| formula | symmetry | method | remark | net magnetic moment μ [μB/atom] |
|---|---|---|---|---|
| trigonal BiAuSe2 | P-3m1, No. 164 | HSEsol | - | 0.00 |
| tetragonal LiSrNbS4 | I-4, No. 82 | r²SCANh | - | 0.00 |
| cubic TbOsGa3 | Pm-3m, No. 221 | r2SCAN | 4f moments left out | 0.00 |
| orthorhombic CsCuCrF6 | Imma, No. 74 | r²SCAN+rVV10 | - | 0.00 |
| rhombohedral NiVCl6 | R-3, No. 148 | r²SCAN+U | - | 0.00 |
| MnZnSn | P4/nmm | r2SCAN | - | 0.00 |
| tetragonal mercury(I) iodide (HgI) | I4/mmm, No. 139 | r²SCAN+D4 | - | 0.00 |
| trigonal lithium metasilicate (Li2SiO3) | P31, No. 144 | r2SCAN | - | 0.00 |
| orthorhombic SrTiF5 | P212121, No. 19 | r2SCAN | the magnetic order is undecided | 0.14 |
| SrNH | Pnma | r2SCAN | - | 0.00 |
| RbThF5 | Cmcm | r2SCAN | - | 0.00 |
| triclinic PbMo6Se6S2 | P1, No. 1 | r2SCAN | - | 0.00 |
| monoclinic ZnNi4O5 | C2/m, No. 12 | r²SCAN+U | - | 0.00 |
| orthorhombic Fe2Nb2O7 | Imm2, No. 44 | r²SCAN+U | - | 0.00 |
| NbS2Cl2 | C2/m | r2SCAN | - | 0.00 |
| monoclinic Sr4MnO5 | P21/m, No. 11 | r²SCAN+U | - | 0.00 |
| L12 TaCo3 | Pm-3m | PBE | - | 0.00 |
| BaMoO2F | P4/mmm | PBE | - | 0.00 |
| tetragonal Fe4CoNi2Ir | P4/mmm, No. 123 | r2SCAN | - | 2.03 |
| MnGa2Se4 | I-4 | r2SCAN | - | 0.00 |
| orthorhombic CaPtIn | Pnma, No. 62 | r2SCAN | - | 0.00 |
| monoclinic AuTeI | P21/c, No. 14 | HSE06+D3 | - | 0.00 |
| tetragonal TlAuS2 | P4/mbm, No. 127 | HSEsol | - | 0.00 |
| cubic Cr3Ga | Pm-3n, No. 223 | r2SCAN | - | 0.00 |
| orthorhombic V2GaB2 | Pmmn, No. 59 | r2SCAN | - | 0.00 |
| tetragonal Ra2FeO4 | I4/mmm, No. 139 | r2SCAN | the magnetic order is undecided | 0.56 |
| BaMnSbAs | Imm2 | r²SCAN+rVV10 | - | 0.00 |
| wurtzite MnTe | P63mc | r2SCAN | - | 0.00 |
| trigonal TlCuAu2S2 | P-31m, No. 162 | HSE06 | - | 0.00 |
| orthorhombic antimony selenobromide (SbSeBr) | Pnma, No. 62 | HSEsol | - | 0.00 |
| rhombohedral LuBiO3 | R3c, No. 161 | r²SCANh | - | 0.00 |
| rhombohedral Bi2Sb2Te3 | R-3m, No. 166 | r²SCAN+D4 | - | 0.00 |